Task: estimate the r2SCAN meta-GGA result for TaSi2 (P6_222) (C40 structure, (11-20)[0001] shear, all other stress components relaxed).
Answer: bond length d of the most stretched Si–Si pair at a shear strain of 17.5% 2.691 Å, bond length d of the most stretched Si–Si pair at a shear strain of 19.2% 2.710 Å, bond length d of the most stretched Si–Si pair at a shear strain of 20.2% 2.719 Å, bond length d of the most stretched Si–Si pair at a shear strain of 20.6% 2.725 Å, bond length d of the most stretched Si–Si pair at a shear strain of 21% 2.729 Å and bond length d of the most stretched Si–Si pair at a shear strain of 21.4% 2.731 Å